{"compound": "Ti2Ga3", "space_group": "P4/m, tetragonal", "method": "r2SCAN", "mean Bader basin volume (Ti) [Å³]": 11.7, "mean Bader basin volume (Ga) [Å³]": 18.0}
{"compound": "CaInP", "space_group": "Pnma, orthorhombic", "method": "r²SCAN+rVV10", "mean Bader basin volume (Ca) [Å³]": 14.5, "mean Bader basin volume (In) [Å³]": 29.9, "mean Bader basin volume (P) [Å³]": 31.4}
{"compound": "C11H7N", "space_group": "P21", "method": "r²SCAN+rVV10", "mean Bader basin volume (C) [Å³]": 10.5, "mean Bader basin volume (H) [Å³]": 6.3, "mean Bader basin volume (N) [Å³]": 23.7}
{"compound": "SrPdAl3", "space_group": "I4mm", "method": "r2SCAN", "mean Bader basin volume (Sr) [Å³]": 18.7, "mean Bader basin volume (Pd) [Å³]": 33.3, "mean Bader basin volume (Al) [Å³]": 17.5}
{"compound": "V8AlGe2", "space_group": "C2/m, monoclinic", "method": "r2SCAN", "mean Bader basin volume (V) [Å³]": 12.7, "mean Bader basin volume (Al) [Å³]": 13.3, "mean Bader basin volume (Ge) [Å³]": 18.4}
{"compound": "Cu2PdSn", "space_group": "Pmmn, orthorhombic", "method": "r2SCAN", "mean Bader basin volume (Cu) [Å³]": 12.4, "mean Bader basin volume (Pd) [Å³]": 17.1, "mean Bader basin volume (Sn) [Å³]": 16.9}
{"compound": "Zr2MnNi9", "space_group": "P4/mmm, tetragonal", "method": "r2SCAN", "mean Bader basin volume (Zr) [Å³]": 11.9, "mean Bader basin volume (Mn) [Å³]": 10.4, "mean Bader basin volume (Ni) [Å³]": 12.6}
{"compound": "La4Co3RuO12", "space_group": "P-1, triclinic", "method": "r²SCAN+U", "mean Bader basin volume (La) [Å³]": 17.4, "mean Bader basin volume (Co) [Å³]": 8.1, "mean Bader basin volume (Ru) [Å³]": 9.5, "mean Bader basin volume (O) [Å³]": 11.6}
{"compound": "Pt15Zn4Sn", "space_group": "P4/mmm, tetragonal", "method": "r2SCAN", "mean Bader basin volume (Pt) [Å³]": 16.6, "mean Bader basin volume (Zn) [Å³]": 9.7, "mean Bader basin volume (Sn) [Å³]": 13.3}
{"compound": "HfRh3Ge2", "space_group": "P63/mmc", "method": "r2SCAN", "mean Bader basin volume (Hf) [Å³]": 13.0, "mean Bader basin volume (Rh) [Å³]": 16.7, "mean Bader basin volume (Ge) [Å³]": 13.8}
{"compound": "C14H12N2O2", "space_group": "Pc, monoclinic", "method": "r²SCAN+rVV10", "mean Bader basin volume (C) [Å³]": 9.5, "mean Bader basin volume (H) [Å³]": 6.1, "mean Bader basin volume (O) [Å³]": 18.0, "mean Bader basin volume (N) [Å³]": 15.2}
{"compound": "KCuF5", "space_group": "Immm", "method": "r2SCAN", "mean Bader basin volume (K) [Å³]": 19.2, "mean Bader basin volume (Cu) [Å³]": 6.4, "mean Bader basin volume (F) [Å³]": 14.3}
{"compound": "Sr3CaRh8", "space_group": "R3m", "method": "r2SCAN", "mean Bader basin volume (Sr) [Å³]": 16.4, "mean Bader basin volume (Ca) [Å³]": 12.9, "mean Bader basin volume (Rh) [Å³]": 20.2}
{"compound": "CsEuAsS3", "space_group": "P21/c, monoclinic", "method": "r²SCAN+rVV10", "mean Bader basin volume (Cs) [Å³]": 35.5, "mean Bader basin volume (Eu) [Å³]": 20.1, "mean Bader basin volume (As) [Å³]": 21.3, "mean Bader basin volume (S) [Å³]": 30.0}
{"compound": "C16H32CoN6O14", "space_group": "P-1", "method": "r²SCAN+rVV10", "mean Bader basin volume (N) [Å³]": 11.4, "mean Bader basin volume (H) [Å³]": 3.3, "mean Bader basin volume (Co) [Å³]": 9.2, "mean Bader basin volume (C) [Å³]": 9.5, "mean Bader basin volume (O) [Å³]": 17.5}
{"compound": "LiTlZrSe3", "space_group": "P21/m, monoclinic", "method": "r²SCAN+rVV10", "mean Bader basin volume (Li) [Å³]": 3.4, "mean Bader basin volume (Tl) [Å³]": 30.4, "mean Bader basin volume (Zr) [Å³]": 13.6, "mean Bader basin volume (Se) [Å³]": 34.3}